clean m-HfO2(001), F atom (bonded to C, and to Hf of the surface; one of 2 alike) of intact adsorbed CHF3, 0.95 nm⁻² coverage | r2SCAN ΔSCF on r2SCAN+rVV10 geometries (remark: not checked against measurements; the surface is metastable, as it has a lower form; a bond of the surface opens) | chemical shift ΔE_b of the fluorine 1s binding energy relative to fluorine bonded to carbon in CHF3 vapour: 0.36 eV | F 1s binding-energy shift excluding final-state relaxation, relative to F bound to C in gaseous CHF3: 2.05 eV | final-state contribution to the F 1s core-level shift relative to F bonded to C in gas-phase CHF3: -1.69 eV